Computed values

| Formula | Symmetry | Case | Functional | Remark | Result |
|---|---|---|---|---|---|
| O vacancy with added 2 H near the interface of SiO2 on Si(001) (model 2) | - | in the amorphous SiO₂, 0.2 Å away from interface 1 | r2SCAN meta-GGA | one site in one model; one charge is only metastable; the same calculation in HSE06 missed its lab check | transition level above valence band of Si (+2/+1) -0.49 eV; transition level above valence band of Si (+2/0) -1.21 eV; transition level above valence band of Si (+1/0) -1.92 eV |
| hydroxylated α-cristobalite SiO₂(101) (single silanols, 4.9 OH/nm²) | - | band of the O-H stretch of weakly hydrogen-bonded OH bonded to Si (the higher in wavenumber of 2 such; 3 modes per cell) at the reacting site before the step O-H* + HfCp2Cl2 → O-Hf(C5H5)2Cl* + HCl, simulation cell of 1.6 nm² | DFT (PBEsol) | such values missed their lab check in r2SCAN+rVV10 | harmonic wavenumber (intensity-weighted mean) 3589 cm-1 |
| NH₃-mediated water attack that cleaves the Si–C bond of Si(OH)F₂-CH₃ (a molecular model of a low-κ organosilicate) in aqueous solution | - | extra explicit waters: 3, etchant: 1 M, mechanism: associative | ωB97M-V/SMD//B3LYP-D4 | this method missed its lab check | electronic energy of the reactant complex relative to the separated reactants -52.8 kJ/mol; electronic energy of the first transition state relative to the separated reactants (Si-O forms and H transfer) -13.1 kJ/mol; electronic energy of the intermediate relative to the separated reactants (adduct) -69.9 kJ/mol; electronic energy of the second transition state relative to the separated reactants (Si-C breaks and H transfer) 87.2 kJ/mol; electronic energy of the product complex relative to the separated reactants -135.9 kJ/mol |
| gaseous Ir(OOH)F5 | - | - | PW6B95-D3(BJ)//ωB97X-D3(BJ) | spin-contaminated; strong spin-orbit coupling is left out | energy of the quartet relative to the doublet 13.3 kJ/mol |
| the gas-phase protolysis NiCp(NO) + HCOOH → Ni(HCOO)(NO) + CpH | - | - | PW6B95-D3(BJ)//ωB97X-D3(BJ) | the same calculation in ωB97M-V missed its lab check on activation energies; spin-contaminated; part of the path wasn't followed, so the barrier may be higher | activation enthalpy at 298 K (from separated reactants, singlet path) 78.1 kJ/mol |
| Cl-doped ZnSe (F-43m, 6.9×10²⁰ cm⁻³, 3.12% of Se sites substituted) | - | non-SOC calculation, ordered array of neutral impurities, host at its undoped r2SCAN lattice constants | HSE06 on r2SCAN geometries | not checked against measurements | number of free electrons per dopant 1; calculated band gap of the undoped host 2.381 eV |
| MoBr on Si-terminated Mo₃Si(110) with 17.7 preadsorbed Si atoms per nm² | - | A = 1.35 nm² | rev-vdW-DF2 | the surface itself rearranges; an adsorbed state may be short-lived; the search may have missed a lower arrangement of the layer | shortest bond from adsorbate Mo to surface Si 2.50 Å; shortest bond from adsorbate Mo to surface Mo 3.38 Å; Mo-Br bond length within the adsorbate 2.47 Å |
| ligand-exchange pathway from WF₆ + GeH₄ to WHF₅ + GeH₃F in the gas phase | - | - | transition-state theory with Eckart tunneling on CCSD(T)//ωB97X-D3(BJ) | not checked against measurements; its basis overbinds saddles with such heavy atoms, so the barrier is probably too low | log10 of the rate constant in cm³ molecule⁻¹ s⁻¹ (100 °C, high-pressure limit) -32.4; log10 of the rate constant in cm³ molecule⁻¹ s⁻¹ (200 °C, high-pressure limit) -28.2; log10 of the rate constant in cm³ molecule⁻¹ s⁻¹ (300 °C, high-pressure limit) -25.5; log10 of the rate constant in cm³ molecule⁻¹ s⁻¹ (400 °C, high-pressure limit) -23.5 |
| β-Si3N4(10-10) with 4.5 NH2 and 4.5 NH per nm², after replacing 0.8 NH2 per nm² by F | - | reaction NH2(surface) + HF(g) → F(surface) + NH3(g), 1.32 nm² cell | r2SCAN+rVV10 | not checked against measurements | mean reaction energy (from zero up to this coverage) -1.16 eV |
| bare monoclinic ZrO₂(001) substrate | - | ordered monolayer of the phosphonic acid C12H27O3P (R-PO(OH)2 → RPO3H* + H*, R = dodecyl, H* on a surface anion), surface density 2.48 molecules per nm², 2 in each cell | optB88-vdW on rev-vdW-DF2 geometries | this kind of calculation missed its lab check; such changes were mostly too negative; the surface may rebuild to a lower form; protons moved, so the layer isn't quite the equation's product; includes a rearrangement of the surface | change in work function on coating (the step in the vacuum level, with no band bending) -1.73 eV |
| a-Zn₂SiO₄ | - | reaction Si-O + NH3 → Si-NH2 + H-O of one molecule with one Si-O bond, single typical site, bond length 1.61 Å, target Si coordination: 4 O, leaving O coordination: 1 Si and 2 Zn, angles to the bond at O: 108°, 143° | r2SCAN on r2SCAN+rVV10 geometries | not checked against measurements; a learned potential made the glass; other bonds change too; the search is unsure in glasses with a metal | energy of the molecule beside the bond before it reacts (relative to the free gas and the empty glass) 0.44 eV |
| hexagonal gallium nitride | - | Ga-site Sn complexed with a Ga monovacancy, charge +1, spin 3/2, about Cs symmetry, nucleus: Ga with 4 N at 1.93 to 1.95 Å, 3.91 Å from the atom with the most spin | DD-PBE0 on HSE06 geometries | the ground state is unsure | quadrupole coupling eQVzz/h of ⁶⁹Ga 12.7 MHz; net spin on the atom (in its Voronoi cell) -0.002 electrons |
| amorphous HfO₂ with 6.7 OH groups/nm² | - | surface Hf atom (bonded to 6 O, and to F of the adsorbate; 3.1 Å below the adsorbate-free surface's top heavy atom) beside reacted CF2 (turned into CHF2 (with H from the slab, on Hf and O)), surface coverage 0.84 nm⁻² | PBEsol ΔSCF on r2SCAN+rVV10 geometries | its lab check passed, but had no case like this; one small patch, and a learned potential made the glass; its calibration, in a metal, may not carry over; other products may be lower; less sure for a transition metal in a compound | core-level Hf 4f7/2 binding energy (from the vacuum level of the adsorbate-free surface, calibrated to one measured line) 20.77 eV |
| B1 magnesium oxide | - | Mg-site B complexed with O-site N, Q = -1, S = 1/2, point group ~Cs | HSE06 hybrid DFT | this charge is never the stable one | net spin on all the B atoms 0.67 electrons; net spin on all the Mg atoms 0.04 electrons; net spin on all the N atoms 0.05 electrons; net spin on all the O atoms 0.24 electrons |
| rhodium interstitial in amorphous Zr₂Al₂O₇ | - | charge state q = 0, arithmetic mean over cells | DD-PBE0 on r2SCAN geometries | not checked against measurements; a learned potential made the glass | barrier to migrate 10 Å from its lowest site 1.63 eV |
| (110) surface of ZnF₂ with one extra ZnF₂ unit | - | ligand transfer F* + AlCl(CH3)2 → CH3* + AlFCl(CH3), which hands CH3 to the added Zn atom (originally bonded to 5 F), cell area 1.65 nm² | r2SCAN+rVV10 | - | C-Zn distance at the transition state (a bond that the reaction forms) 1.96 Å; Al-F distance at the transition state (a bond that the reaction forms) 1.72 Å; Al-C distance at the transition state (a bond that the reaction breaks) 2.52 Å; F-Zn distance at the transition state (a bond that the reaction breaks, shortest of 3) 2.16 Å; F-Zn distance at the transition state (a bond that the reaction breaks, longest of 3) 2.72 Å; lower bound on the transition state's imaginary frequency 178 cm-1 |
| Cr(CO)₄⁻ + C₂H₄ dissociation channel of gas-phase Cr(C₂H₄)(CO)₄⁻ | - | - | ωB97M-V//ωB97X-D3(BJ) | not checked against measurements | dissociation energy at 0 K 1.22 eV |
| Al3Ti | I4/mmm | free-standing 1.83 nm thick (112) film, D022 structure, 8 atomic layers, 300 K, current along [11-1] | PBEsol on rescaled r2SCAN geometries | not checked against measurements; functionals differ widely on its moments | ballistic conductance per width 8.67 G₀/nm; ballistic conductance per cross-sectional area 0.368 ×10¹⁵ S/m²; ratio to the bulk's ballistic conductance per area 0.715; ratio to the bulk's conductivity (at the same constant relaxation time) 0.443 |
| zinc-blende GaAs | F-43m | S on As's site next to interstitial H, charge +1, spin 1/2, about C3v symmetry, nucleus: H with 1 S at 1.60 Å and 1 Ga at 1.76 Å, part of the defect, 1.6 Å from the atom with the most spin | PBEsol on HSE06 geometries | this charge is never the stable one | isotropic ¹H hyperfine coupling a 179 MHz; axial ¹H hyperfine coupling b (A∥ = a + 2b) 14.6 MHz; net spin on the atom (in its Voronoi cell) 0.218 electrons |
| indium zinc oxide (amorphous, 1 In per 5 Zn) | - | O atom (bonded to 4 Zn; 3.03 Å from the defect) at interstitial H (charge +1; as a hydroxyl; nearest metals Zn at 2.2 Å, Zn at 2.3 Å, Zn at 2.5 Å, Zn at 2.8 Å and Zn at 2.9 Å) | LAK on r2SCAN geometries | such values missed their lab check; a learned potential made the glass | quadrupole coupling C_Q of ¹⁷O 2.98 MHz |
| wurtzite BeO | P63mc | W on Be's site | r2SCAN meta-GGA | - | Bader charge of the W atom (defect charge +4) 3.07 e; Bader charge of the W atom (defect charge +3) 2.72 e; Bader charge of the W atom (defect charge +2) 2.31 e; Bader charge of the W atom (defect charge 0) 1.27 e; Bader charge of the W atom (defect charge -1) 0.70 e; Bader charge of the W atom (defect charge -2) -0.03 e |
| gallium zinc oxide (amorphous, 2 Ga per 1 Zn) | - | Ga atom (bonded to 4 O at 1.82 to 1.90 Å) (the 2nd highest in coupling of 4 such), defect-free, melt-quenched sample 7 | LAK on r2SCAN geometries | such values missed their lab check; a learned potential made the glass | quadrupole coupling C_Q of ⁷¹Ga 15.2 MHz |
| the reaction HCHO* → HCO* + H* on Ru(0001) precovered with 1.9 (MeCp) per nm² | - | 1.59 nm² cell | RPBE//rev-vdW-DF2 | the clean surface's cell may differ in width | energy of the transition state less that on the clean surface, both relative to the gas -0.03 eV |
| reaction Ru(dmbd)(CO)3* → Ru(dmbd)(CO)2* + CO* on Al-terminated RuAl(100) precovered with 14.9 Al per nm² | - | 1.61 nm² cell, dmbd: 2,3-dimethylbutadiene | rev-vdW-DF2 | the saddle has no imaginary mode on a rigid slab; the surface itself rearranges; the layer is metastable; the saddle is mainly another motion than the bond's breaking | Ru-C distance in the transition state (breaking bond) 3.45 Å; net Bader charge on the adsorbate in the transition state -7.18 e; zero-point correction to the forward barrier -0.02 eV |